Computed values

## a free-standing (100) film of 6 cation layers cut from non-polar orthorhombic (Pbcn) Hf0.5Zr0.5O2, indexed on a 4.9 × 5.7 × 5.2 Å cell, Hf and Zr in alternate planes, with 1 × (O replaced by NH) on each face per 30 Å² cell
one-shot HSE06 on r²SCAN+rVV10 orbitals and geometries results
remark: this method missed its lab check; it may have no barrier to the lower form; sensitive to the arrangement of H; only metastable; the k-mesh can miss a band edge
bulk-referenced ionization potential (average of the two surfaces): 7.55 eV